According to RPBE, PbHfCO [P3m1] (at 1.5 GPa) has a theoretical band gap of 0.00 eV.

At the TPSS level, WMo [Cmmm] (+1.6% uniaxial strain along [001], other dimensions held) shows a theoretical band gap of 0.00 eV.

At the GGA-PBEsol level, HfNb₂CN₂ [Imm2] (uniaxially strained by -2.4% along [010]) shows a theoretical band gap of 0.00 eV.

According to HSE06@PBE, cesium lead iodide (CsPbI₃) [I4/mcm] has a theoretical band gap of 2.05 eV.

According to GGA-PBEsol, titanium orthosilicate (TiSiO₄) [P2] (under 5 GPa) has a theoretical band gap of 3.75 eV.

At the GW (G₀W₀@PBE) level, RuFe₃Si₄ [R3] (under biaxial strain of +1% in the (0001) plane) (remark: doubtful: the step to a band edge, which was taken from another method's bands, may not hold here) shows a theoretical band gap of 0.18 eV.

At the r²SCAN level, Mo2SSe3 [P3m1] (+1.5% shear strain between [1-100] and [11-20]) shows a theoretical band gap of 0.76 eV.

In the lab, KTaO3 (Pm-3m) shows a band gap of 3.6 eV (perovskite). According to GGA-PBEsol, KTaO3 [Pm-3m] has a theoretical band gap of 2.03 eV.